crystal, space group, case, experiment, functional, remark, result
FeSi-type PtAl, -, -, -, WC, doubtful, DOS near EF (about ±0.2 eV) 0.183 states/eV per atom
boron nitride, -, nanosheet, -, GGA-PBE, -, ionization potential 5.8 eV
HfWV2O8, Pmmm, -, -, r2SCAN+rVV10, -, net spin moment 0.3 μB/atom
Hf3SnC4, P-43m, -, -, PET-OMat-S (machine-learned potential), -, G_Hill 39.54 GPa; Hill Young's modulus EH 108.2 GPa; highest Γ-point phonon frequency of the simulation cell 667.5 cm^-1; ΔE_mix vs. F-43m HfC and F-43m SnC 69.12 meV/atom
BAlN2, Pmn21, -, -, GGA-PBEsol, -, highest Γ-point phonon frequency of the simulation cell 993.3 cm^-1
orthorhombic ordered In0.5Ga0.5N, No. 26, -, -, PET-MAD-S 1.6 (machine-learned potential), -, ΔHf -0.4 eV per atom
TaNbC, -, "(11-20)-oriented film, about 9 Å thick, with tungsten in place of the outermost tantalum", -, GGA-PBEsol, -, mean distance to the closest neighbouring atom 2.116 Å; thickness excluding van der Waals radii 7.688 Å; nearest-neighbour distance from a substitution site to the rest of the slab 2.040 Å
W, Pm-3n, -, "band gap = 0 eV (β, a metal, no gap)", GGA-PBE, -, calculated electronic band gap 0.0 eV
hexagonal CrNbC2, No. 187, "(11-20) face, film thickness 7.3 Å", -, r²SCAN, doubtful, DOS near EF (about ±0.2 eV) 0.746 states/eV per atom
TiSSe, -, nanosheet, -, GGA-PBE, doubtful, electron work function 5.4 eV
monoclinic Ni3Ga4, No. 12, "(001) face, film thickness 4.6 Å", -, GGA-PBEsol, -, electron work function 4.5 eV
monoclinic Ca2ZnCoSi4O12, No. 5, -, -, PBE+U, -, volume per atom 11 A^3/atom
WMoS4, Pmma, "sheet, 2 layers", -, PBE0@PBE, -, ionization potential 6.0 eV
trigonal ordered CdS0.5Se0.5, No. 156, "Te at the Se position (site 1 of 3), 1 of 9 replaced", -, MACE-MPA-0 (machine-learned potential), -, ΔE_sub 0.5 eV
orthorhombic ordered Sn0.5Ge0.25Si0.25, No. 25, "As at the Sn position (next to 2 Ge and 2 Sn), doped with 12.5% arsenic", -, GGA-PBEsol, -, lattice parameter along the a axis 4.198 Å; unit cell dimension b 4.262 Å; c-axis lattice parameter 6.072 Å; average distance from the dopant site to its 4 nearest neighbors 2.646 Å; relative change in volume per atom -1.520 %
GaAlSb2, R3m, "Ge substituting for Ga, 1 in 7", -, GGA-PBE, -, lattice parameter along the a axis 4.415 Å; c-axis lattice parameter 21.62 Å; average distance from the dopant site to its 4 nearest neighbors 2.752 Å; relative change in volume per atom 0.919 %
wurtzite ZnSe, P63mc, "neutral H interstitial, 36-atom cell", -, GGA-PBEsol, -, total magnetic moment per cell 1 μB; maximum local spin moment 0.152 μB
orthorhombic TaPtAl2, No. 26, -, -, PET-MAD-S 1.6 (machine-learned potential), -, volume per atom 16 A^3/atom
cubic MgAl, No. 227, "(001) face, film thickness 6.4 Å", -, MEAM (force field), -, surface energy γ 0.7 J/m²
hexagonal titanium monosulphide, No. 187, "(11-20) face, film thickness 9.7 Å", -, PET-OMAD-S (machine-learned potential), -, surface energy γ 1.8 J/m²
B33 ZrNi, -, "(010) face, film thickness 9.9 Å", "bulk ZrNi (CrB type, Cmcm): band gap = 0 eV (a metal, no gap)", GGA-PBEsol, -, calculated electronic band gap 0.0 eV
orthorhombic cadmium diphosphide, -, "(010) face, film thickness 11.0 Å", -, r2SCAN+D4, -, ionization potential 4.9 eV
quicksilver, -, "(101)-oriented film, about 12 Å thick, with cadmium in place of the outermost mercury", -, GGA-PBE, doubtful, calculated electronic band gap 0.0 eV
alpha-quartz GeO2, P3221, "(0001) surface, 5.7 Å film", -, r²SCAN, -, E_vac − E_CBM 5.8 eV
monoclinic ordered Hf0.5Ti0.5, No. 8, "(010) face, film thickness 7.6 Å", -, GGA-PBEsol, -, electron work function 3.3 eV
monoclinic InGaAl4P6, No. 8, -, -, GGA-PBEsol, -, ΔHf -0.5 eV per atom
half-Heusler NbCoSn, -, "(110) face, film thickness 4.2 Å", -, GGA-PBEsol, -, surface energy γ 2.1 J/m²
monoclinic Bi2Sb4Se6Te3, No. 12, "nanosheet, 1 monolayer", -, PBE0@PBE, -, calculated electronic band gap 1.8 eV
rhombohedral ordered Ge0.25Si0.75, No. 160, "(11-20) face, hydrogen-terminated film, 11.6 Å thick", -, GGA-PBEsol, -, ionization potential 4.5 eV
1T-stannic selenide, -, "nanosheet, 4 layers thick", -, PBE+D3(BJ), -, mean distance to the closest neighbouring atom 2.731 Å; thickness excluding van der Waals radii 21.27 Å; mean spacing of neighbouring layers 6.024 Å
rocksalt zirconium(III) nitride, -, "(001) face, film thickness 6.9 Å", -, LDA, -, DOS near EF (about ±0.2 eV) 0.307 states/eV per atom
hexagonal Ti3Pb, No. 194, "(0001) face, film thickness 7.1 Å", -, r²SCAN, -, DOS near EF (about ±0.2 eV) 1.686 states/eV per atom